Computed values

## β-Si3N4(0001) surface with 6.0 NH2/nm² and 6.0 NH/nm², reaction N-H* + SiH3(NiPr2) → N-SiH2(NiPr2)* + H2 (first ligand exchange), lateral cell size 1.50 nm²
HSE06-D3(BJ)//r²SCAN+rVV10 with a CCSD(T) cluster correction results
remark: r2SCAN+rVV10 missed its lab check on barriers; a higher saddle may lie on the way
E_act (adsorbed reactants → TS): 1.61 eV
transition-state energy relative to the separated reactants: 1.01 eV
ΔE‡_rev (adsorbed products → TS): 2.17 eV
overall barrier height including desorption, max(E_j − E_i) over all states i and later states j: 1.61 eV

## amorphous HfO2 with 6.7 OH per nm², reaction O-[C6H11]* + MoCl5 → O-MoCl4* + [C6H11]Cl at a full inhibitor layer of 3-hexyne (bound by hexyne + H* → C6H11*; 2.5 per nm²), 1.19 nm² cell
HSE06-D3(BJ)//r²SCAN+rVV10 results
remark: not checked against measurements; an unconfirmed saddle; one patch of a glass that a learned potential made; the adsorbed precursor is ionized, so this holds only at about one per cell
surface reaction barrier starting from the adsorbed state: 2.06 eV

## Si(100)-(2×1), with one Cl on each dimer atom, etch step (*Si)2SiCl2 + HF(g) → (*Si)SiCl2F + *SiH (HF breaking the Si-Si back bond; once the site has reacted with 1 Cl2), 1.18 nm² cell
HSE06-D3(BJ)//r²SCAN+rVV10 with a ωB97M-V cluster correction results
remark: r2SCAN+rVV10 missed its lab check on barriers; includes the strain of a crowded layer
E_act (adsorbed reactants → TS): 1.29 eV
transition-state energy relative to the separated reactants: 1.14 eV
activation energy of the reverse reaction: 3.01 eV
overall activation energy (maximum energy increase from any state to any subsequent state): 1.29 eV

## a-Ta2O5 (4.7 OH/nm²) after the reaction O-H* + Ru(tmm)(CO)3 → O-Ru(CO)3(tmm·H)*, reaction Ru(CO)3(tmm·H)* + H2 → RuH(CO)3* + tmm·H2, slab cell with a surface area of 1.27 nm²
ωB97M-V//r²SCAN+rVV10 results
remark: not checked against measurements; one patch of a glass that a learned potential made; the slab has a lower form
surface reaction barrier starting from the adsorbed state: 1.73 eV
transition-state energy relative to the separated reactants: 1.35 eV
E(adsorbed products) − E(separated reactants): -1.05 eV
reaction energy to the fully separated products, referenced to the separated reactants: 0.18 eV
byproduct desorption energy, E_des: 1.23 eV

## H-terminated Si0.5Ge0.5(100)-(2×1) with one H per dimer atom, reaction Si-H* + AlMe2(OiPr) → Si-AlMe(OiPr)* + CH4 (ligand exchange on a hydrogen-ended surface), lateral cell area of 1.22 nm²
HSE06-D3(BJ)//r²SCAN+rVV10 results
remark: not checked against measurements; one random arrangement of the alloy
barrier height referenced to the adsorbed state: 1.15 eV
transition-state energy relative to the separated reactants: 0.44 eV
ΔE‡_rev (adsorbed products): 1.66 eV
energetic span δE, max(E_j − E_i) with state j after state i, desorption included: 1.15 eV

## otherwise H-passivated 4H-SiC(0001) surface with bilayer-high steps, reaction SiCl3CH3(g) → SiCl2CH3* + Cl* (dissociative adsorption; SiCl2CH3 goes to the C atom and Cl to the Si atom) at an atom of a step's edge and the lower terrace's nearest (bare C and bare Si), lateral cell area of 2.62 nm²
r²SCAN+rVV10 results
remark: this method missed its lab check on barriers
barrier height referenced to the adsorbed state: 0.12 eV
transition-state energy relative to the separated reactants: -0.35 eV
reverse reaction barrier: 1.90 eV
overall activation energy, largest rise from any state to a later one: 0.12 eV

## low-cristobalite SiO2(101) surface with 4.9 F per 100 Å², etch step (*O)3SiF + HF(g) + H2O(g) → (*O)2SiF2 + *OH + H2O(g) (HF breaking the Si-O back bond, with H2O as the proton's relay), 1.63 nm² slab model
HSE06-D3(BJ)//r²SCAN+rVV10 results
remark: r2SCAN+rVV10 missed its lab check on barriers; a lower path may exist
E_act (adsorbed reactants → TS): 1.01 eV
transition-state energy relative to the separated reactants: 0.19 eV
ΔE‡_rev (adsorbed products → TS): 0.58 eV

## Al2O3 in the amorphous state, reaction Al-O + H2S → Al-SH + H-O of one molecule with one Al-O bond, single typical site: bond length 1.82 Å, Al under attack with 5 O neighbors, departing O with 3 Al neighbors and angles to the bond of 118° and 132°
r²SCAN+rVV10 results
remark: barely checked against measurements; a learned potential made the glass; other bonds change too; probably about 0.2 eV too low, to judge by coupled cluster on molecules; the search is unsure in glasses with a metal; the attacked bond doesn't fully break
E_TS − E(lowest state of the molecule beside the bond): 0.17 eV

## Cl/Ge(110), reaction SiCl2(g) + Cl* → SiCl3* (insertion in a surface bond) at a surface Ge atom, lateral cell area of 1.36 nm²
RPBE//r²SCAN+rVV10 results
remark: not checked against measurements; includes the strain of a crowded layer
barrier height referenced to the adsorbed state: 0.88 eV
transition-state energy relative to the separated reactants: 1.03 eV
reverse reaction barrier: 1.66 eV
overall activation energy, largest rise from any state to a later one: 1.03 eV

## clean TiN(100), reaction [C4H4N]* + Ru(tmm)(CO)3 → [C4H4N]Ru(tmm)(CO)2* + CO (Ru(tmm)(CO)3 = tricarbonyl(trimethylenemethane)ruthenium) at a full inhibitor layer of pyrrole (bound by pyrrole → C4H4N* + ½ H2; 3.9 per nm²), slab cell with a surface area of 1.78 nm²
rev-vdW-DF2//r²SCAN+rVV10 results
remark: not checked against measurements; a higher saddle may lie on the way; from a constrained structure, not a true saddle; its electronic state is in doubt
surface reaction barrier starting from the adsorbed state: 2.56 eV

## bare W(110) surface, reaction C4H7O* + H2 → butanal + H* at a full inhibitor layer of butanal (bound by butanal → C4H7O* + ½ H2; 4.0 per nm²), slab cell with a surface area of 1.48 nm²
optB88-vdW//r²SCAN+rVV10 results
remark: r2SCAN+rVV10 missed its lab check on layers' densities and losses; a lower path may exist; the saddle may be that of another motion
surface reaction barrier starting from the adsorbed state: 1.15 eV
transition-state energy relative to the separated reactants: 1.08 eV

## bare Cu(111) surface, reaction HfCl4 → HfCl3* + Cl* at a full inhibitor layer of ethanol (bound by EtOH → C2H5O* + ½ H2; 4.7 per nm²), less one molecule per cell,, slab cell with a surface area of 1.48 nm²
rev-vdW-DF2//r²SCAN+rVV10 results
remark: not checked against measurements; includes a rearrangement of the surface; the inhibitors move aside, over an unknown barrier
surface reaction barrier starting from the adsorbed state: 0.40 eV

## amorphous InGaZnO4 with a surface OH concentration of 6.9 per nm², reaction O-In(NMe2)2* + H2O → O-In(NMe2)(OH)* + HNMe2 (co-reactant's ligand exchange; following O-H* + In(NMe2)3 → O-In(NMe2)2* + HNMe2; the grafted In is bonded to one O and one OH of the surface), lateral cell area of 1.16 nm²
r²SCAN+rVV10 results
remark: this method missed its lab check on barriers; a barrierless path may exist; one patch of a glass that a learned potential made
barrier height referenced to the adsorbed state: 0.35 eV
transition-state energy relative to the separated reactants: -0.37 eV
ΔE‡_rev (adsorbed products): 1.11 eV
energetic span δE, max(E_j − E_i) with state j after state i, desorption included: 1.48 eV

## bare Ge(001)-2×1 surface, reaction SiH4(g) → SiH3* + H* (dissociative adsorption; SiH3 goes to the P atom and H to the Ge atom) at the two atoms of one dimer (bare Ge and bare P), lateral cell area of 2.56 nm²
RPBE//r²SCAN+rVV10 results
remark: r2SCAN+rVV10 missed its lab check on barriers
barrier height referenced to the adsorbed state: 0.41 eV
transition-state energy relative to the separated reactants: 0.54 eV
reverse reaction barrier: 1.29 eV
overall activation energy, largest rise from any state to a later one: 0.54 eV

## hydroxylated (0001) slab of hexagonal La2O3 bearing 10.0 OH per square nanometer of surface, reaction O-H* + ZrCp(NMe2)3 → O-Zr(C5H5)(NMe2)2* + HNMe2 (first ligand exchange), lateral cell area of 1.20 nm²
ωB97M-V//r²SCAN+rVV10 results
remark: r2SCAN+rVV10 missed its lab check on barriers
barrier height referenced to the adsorbed state: 0.31 eV
transition-state energy relative to the separated reactants: -1.12 eV
ΔE‡_rev (adsorbed products): 0.84 eV
energetic span δE, max(E_j − E_i) with state j after state i, desorption included: 0.56 eV

## amorphous Si2N2O with surface coverages of 1.7 nm⁻² for NH2, 3.4 nm⁻² for OH and 3.4 nm⁻² for NH, reaction O-H* + MoOCl4 → O-MoCl4(OH)*, slab cell with a surface area of 1.18 nm²
optB88-vdW//r²SCAN+rVV10 results
remark: r2SCAN+rVV10 missed its lab check on barriers; a higher saddle may lie on the way; its edge-sharing tetrahedra may be unusually reactive; one patch of a glass that a learned potential made; the slab has a lower form
surface reaction barrier starting from the adsorbed state: 0.70 eV
transition-state energy relative to the separated reactants: -0.50 eV

## H-passivated GaN(0001), except at the reaction site, reaction H2(g) + C2H5* → H* + C2H6(g) (exchange with a surface group; the molecule's H atom bonds to the surface group's C atom, and the rest of the molecule stays on the surface) at a surface Ga atom, θ(H) = 3/4, H adsorbed on a neighbouring Ga atom, in-plane cell area 1.05 nm²
r²SCAN+rVV10 results
remark: not checked against measurements
barrier height referenced to the adsorbed state: 1.01 eV
transition-state energy relative to the separated reactants: 0.77 eV
ΔE‡_rev (adsorbed products): 1.30 eV
energetic span δE, max(E_j − E_i) with state j after state i, desorption included: 1.01 eV